clean α-Al2O3(0001), F atom (in F4W; bonded to W; one of 3 alike) of reacted WF6 (split into F4W (on Al and O) and 2 × F (on Al)), coverage 0.73 per nm² / r2SCAN+rVV10 (remark: other products may be lower) / bond length F-W: 1.83 Å / height above the adsorbate-free surface's top heavy atom: 2.2 Å
gaseous tungsten hexafluoride (WF6), F atom (bonded to W; one of 6 alike), isolated molecule / r2SCAN+rVV10 / bond length F-W: 1.84 Å